{"formula": "SrCaRu2O6", "sg": "Pmc21", "xc": "r2SCAN", "PDOS(EF) of strontium 4d orbitals per eV per atom of Sr": 0.025, "PDOS(EF) of calcium 3d orbitals per eV per atom of Ca": 0.024, "PDOS(EF) of ruthenium 4d orbitals per eV per atom of Ru": 0.99, "PDOS(EF) of oxygen 2p orbitals per eV per atom of O": 0.14}
{"formula": "titanium germanide (Ti2Ge)", "sg": "No. 140", "xc": "r2SCAN", "PDOS(EF) of titanium 3d orbitals per eV per atom of Ti": 0.57, "PDOS(EF) of germanium 4s orbitals per eV per atom of Ge": 0.009, "PDOS(EF) of germanium 4p orbitals per eV per atom of Ge": 0.074}
{"formula": "ScZr", "sg": "C2/m", "xc": "r2SCAN", "PDOS(EF) of scandium 3d orbitals per eV per atom of Sc": 1.16, "PDOS(EF) of zirconium 4d orbitals per eV per atom of Zr": 0.91}
{"formula": "Pd-Au-In compound PdAuIn4", "sg": "No. 123", "xc": "r2SCAN", "PDOS(EF) of palladium 4d orbitals per eV per atom of Pd": 0.13, "PDOS(EF) of gold 5d orbitals per eV per atom of Au": 0.064, "PDOS(EF) of indium 5s orbitals per eV per atom of In": 0.069, "PDOS(EF) of indium 5p orbitals per eV per atom of In": 0.31}
{"formula": "barium zinc bismuth fluoride (BaZnBiF)", "sg": "No. 129", "xc": "r2SCAN+rVV10", "PDOS(EF) of barium 5d orbitals per eV per atom of Ba": 0.026, "PDOS(EF) of zinc 3d orbitals per eV per atom of Zn": 0.005, "PDOS(EF) of bismuth 6s orbitals per eV per atom of Bi": 0.00, "PDOS(EF) of bismuth 6p orbitals per eV per atom of Bi": 0.19, "PDOS(EF) of fluorine 2p orbitals per eV per atom of F": 0.002}
{"formula": "Ca-Y-Al compound Ca2YAl9", "sg": "No. 166", "xc": "r2SCAN", "PDOS(EF) of calcium 3d orbitals per eV per atom of Ca": 0.34, "PDOS(EF) of yttrium 4d orbitals per eV per atom of Y": 0.91, "PDOS(EF) of aluminum 3p orbitals per eV per atom of Al": 0.29}
{"formula": "zirconium germanide (Zr5Ge2)", "sg": "No. 15", "xc": "r2SCAN", "PDOS(EF) of zirconium 4d orbitals per eV per atom of Zr": 0.89, "PDOS(EF) of germanium 4s orbitals per eV per atom of Ge": 0.014, "PDOS(EF) of germanium 4p orbitals per eV per atom of Ge": 0.13}
{"formula": "Ag-Zn compound Ag5Zn7", "sg": "No. 12", "xc": "r2SCAN", "PDOS(EF) of silver 4d orbitals per eV per atom of Ag": 0.040, "PDOS(EF) of zinc 3d orbitals per eV per atom of Zn": 0.005}
{"formula": "Ti-Ag compound TiAg2", "sg": "No. 191", "xc": "r2SCAN", "PDOS(EF) of titanium 3d orbitals per eV per atom of Ti": 1.71, "PDOS(EF) of silver 4d orbitals per eV per atom of Ag": 0.060}
{"formula": "sodium palladium silicide (NaPd3Si2)", "sg": "No. 44", "xc": "r2SCAN", "PDOS(EF) of palladium 4d orbitals per eV per atom of Pd": 0.15, "PDOS(EF) of silicon 3p orbitals per eV per atom of Si": 0.23}
{"formula": "Y10Ge3Sb3", "sg": "No. 189", "xc": "r2SCAN", "PDOS(EF) of yttrium 4d orbitals per eV per atom of Y": 0.89, "PDOS(EF) of germanium 4s orbitals per eV per atom of Ge": 0.005, "PDOS(EF) of germanium 4p orbitals per eV per atom of Ge": 0.081, "PDOS(EF) of antimony 5s orbitals per eV per atom of Sb": 0.006, "PDOS(EF) of antimony 5p orbitals per eV per atom of Sb": 0.064}
{"formula": "chromium boride (Cr3B2)", "sg": "No. 127", "xc": "r2SCAN", "PDOS(EF) of chromium 3d orbitals per eV per atom of Cr": 1.04, "PDOS(EF) of boron 2p orbitals per eV per atom of B": 0.062}
{"formula": "thallium scandium protactinium telluride (Tl4Sc3PaTe8)", "sg": "No. 166", "xc": "r2SCAN+rVV10", "PDOS(EF) of tellurium 5p orbitals per eV per atom of Te": 0.027}
{"formula": "Ni3IrGe2", "sg": "Pmc21", "xc": "r2SCAN", "PDOS(EF) of nickel 3d orbitals per eV per atom of Ni": 0.32, "PDOS(EF) of iridium 5d orbitals per eV per atom of Ir": 0.41, "PDOS(EF) of germanium 4s orbitals per eV per atom of Ge": 0.020, "PDOS(EF) of germanium 4p orbitals per eV per atom of Ge": 0.14}
{"formula": "titanium vanadium antimonide (Ti10VSb5)", "sg": "No. 97", "xc": "r2SCAN", "PDOS(EF) of titanium 3d orbitals per eV per atom of Ti": 1.07, "PDOS(EF) of vanadium 3d orbitals per eV per atom of V": 0.83, "PDOS(EF) of antimony 5s orbitals per eV per atom of Sb": 0.007, "PDOS(EF) of antimony 5p orbitals per eV per atom of Sb": 0.072}
{"formula": "Sr-Zn-Ga compound SrZn5Ga7", "sg": "No. 44", "xc": "r2SCAN", "PDOS(EF) of strontium 4d orbitals per eV per atom of Sr": 0.29, "PDOS(EF) of zinc 3d orbitals per eV per atom of Zn": 0.012, "PDOS(EF) of gallium 4s orbitals per eV per atom of Ga": 0.12, "PDOS(EF) of gallium 4p orbitals per eV per atom of Ga": 0.26}
{"formula": "NiRuIr", "sg": "Imm2", "xc": "r2SCAN", "PDOS(EF) of nickel 3d orbitals per eV per atom of Ni": 0.83, "PDOS(EF) of ruthenium 4d orbitals per eV per atom of Ru": 0.97, "PDOS(EF) of iridium 5d orbitals per eV per atom of Ir": 0.64}
{"formula": "CoPd4Cu", "sg": "P4/mmm", "xc": "r2SCAN", "PDOS(EF) of cobalt 3d orbitals per eV per atom of Co": 1.60, "PDOS(EF) of palladium 4d orbitals per eV per atom of Pd": 0.52, "PDOS(EF) of copper 3d orbitals per eV per atom of Cu": 0.23}
{"formula": "La-Ru-Pd compound La6Ru2Pd", "sg": "No. 12", "xc": "r2SCAN", "PDOS(EF) of lanthanum 5d orbitals per eV per atom of La": 1.04, "PDOS(EF) of lanthanum 4f orbitals per eV per atom of La": 0.085, "PDOS(EF) of ruthenium 4d orbitals per eV per atom of Ru": 0.22, "PDOS(EF) of palladium 4d orbitals per eV per atom of Pd": 0.061}
{"formula": "Sr-Zn-Ga-Sn compound SrZn2GaSn", "sg": "No. 107", "xc": "r2SCAN", "PDOS(EF) of strontium 4d orbitals per eV per atom of Sr": 0.27, "PDOS(EF) of zinc 3d orbitals per eV per atom of Zn": 0.009, "PDOS(EF) of gallium 4s orbitals per eV per atom of Ga": 0.024, "PDOS(EF) of gallium 4p orbitals per eV per atom of Ga": 0.33, "PDOS(EF) of tin 5s orbitals per eV per atom of Sn": 0.018, "PDOS(EF) of tin 5p orbitals per eV per atom of Sn": 0.31}
{"formula": "yttrium rhodium antimonide (YRh5Sb2)", "sg": "No. 71", "xc": "r2SCAN", "PDOS(EF) of yttrium 4d orbitals per eV per atom of Y": 0.39, "PDOS(EF) of rhodium 4d orbitals per eV per atom of Rh": 0.79, "PDOS(EF) of antimony 5s orbitals per eV per atom of Sb": 0.055, "PDOS(EF) of antimony 5p orbitals per eV per atom of Sb": 0.23}
{"formula": "CrPdAl2", "sg": "P4/mmm", "xc": "r2SCAN", "PDOS(EF) of chromium 3d orbitals per eV per atom of Cr": 0.44, "PDOS(EF) of palladium 4d orbitals per eV per atom of Pd": 0.18, "PDOS(EF) of aluminum 3p orbitals per eV per atom of Al": 0.19}
{"formula": "SrCaMg", "sg": "P4/nmm", "xc": "r2SCAN", "PDOS(EF) of strontium 4d orbitals per eV per atom of Sr": 1.08, "PDOS(EF) of calcium 3d orbitals per eV per atom of Ca": 0.79}
{"formula": "Hf2TiNi2Pd2As4", "sg": "No. 6", "xc": "r2SCAN", "PDOS(EF) of hafnium 5d orbitals per eV per atom of Hf": 0.18, "PDOS(EF) of titanium 3d orbitals per eV per atom of Ti": 0.39, "PDOS(EF) of nickel 3d orbitals per eV per atom of Ni": 0.16, "PDOS(EF) of palladium 4d orbitals per eV per atom of Pd": 0.072, "PDOS(EF) of arsenic 4s orbitals per eV per atom of As": 0.005, "PDOS(EF) of arsenic 4p orbitals per eV per atom of As": 0.067}
{"formula": "La-Pd-Ga compound La2PdGa7", "sg": "No. 115", "xc": "r2SCAN", "PDOS(EF) of lanthanum 5d orbitals per eV per atom of La": 0.56, "PDOS(EF) of lanthanum 4f orbitals per eV per atom of La": 0.12, "PDOS(EF) of palladium 4d orbitals per eV per atom of Pd": 0.24, "PDOS(EF) of gallium 4s orbitals per eV per atom of Ga": 0.050, "PDOS(EF) of gallium 4p orbitals per eV per atom of Ga": 0.22}
{"formula": "Fe3GeC", "sg": "No. 63", "xc": "r2SCAN", "PDOS(EF) of iron 3d orbitals per eV per atom of Fe": 0.46, "PDOS(EF) of germanium 4s orbitals per eV per atom of Ge": 0.025, "PDOS(EF) of germanium 4p orbitals per eV per atom of Ge": 0.099, "PDOS(EF) of carbon 2p orbitals per eV per atom of C": 0.23}
{"formula": "palladium sulfide (Pd6S)", "sg": "No. 163", "xc": "r2SCAN", "PDOS(EF) of palladium 4d orbitals per eV per atom of Pd": 0.46, "PDOS(EF) of sulfur 3p orbitals per eV per atom of S": 0.52}
{"formula": "La-Co-In-Bi compound La4CoInBi", "sg": "No. 63", "xc": "r2SCAN", "PDOS(EF) of lanthanum 5d orbitals per eV per atom of La": 0.58, "PDOS(EF) of lanthanum 4f orbitals per eV per atom of La": 0.086, "PDOS(EF) of cobalt 3d orbitals per eV per atom of Co": 0.30, "PDOS(EF) of indium 5s orbitals per eV per atom of In": 0.030, "PDOS(EF) of indium 5p orbitals per eV per atom of In": 1.09, "PDOS(EF) of bismuth 6s orbitals per eV per atom of Bi": 0.006}
{"formula": "MnCo5Ga4", "sg": "P4/mmm", "xc": "r2SCAN", "PDOS(EF) of manganese 3d orbitals per eV per atom of Mn": 0.32, "PDOS(EF) of cobalt 3d orbitals per eV per atom of Co": 0.47, "PDOS(EF) of gallium 4s orbitals per eV per atom of Ga": 0.009, "PDOS(EF) of gallium 4p orbitals per eV per atom of Ga": 0.12}
{"formula": "titanium gallium hydride (Ti3GaH)", "sg": "No. 221", "xc": "r2SCAN", "PDOS(EF) of titanium 3d orbitals per eV per atom of Ti": 1.12, "PDOS(EF) of gallium 4s orbitals per eV per atom of Ga": 0.007, "PDOS(EF) of gallium 4p orbitals per eV per atom of Ga": 0.25, "PDOS(EF) of hydrogen 1s orbitals per eV per atom of H": 0.005}
{"formula": "niobium tungsten antimonide (Nb14WSb)", "sg": "No. 65", "xc": "r2SCAN", "PDOS(EF) of niobium 4d orbitals per eV per atom of Nb": 0.92, "PDOS(EF) of tungsten 5d orbitals per eV per atom of W": 0.51, "PDOS(EF) of antimony 5s orbitals per eV per atom of Sb": 0.068, "PDOS(EF) of antimony 5p orbitals per eV per atom of Sb": 0.16}
{"formula": "Hf-Co-Pd-Al compound Hf2Co2PdAl5", "sg": "No. 127", "xc": "r2SCAN", "PDOS(EF) of hafnium 5d orbitals per eV per atom of Hf": 0.47, "PDOS(EF) of cobalt 3d orbitals per eV per atom of Co": 0.42, "PDOS(EF) of palladium 4d orbitals per eV per atom of Pd": 0.25, "PDOS(EF) of aluminum 3p orbitals per eV per atom of Al": 0.21}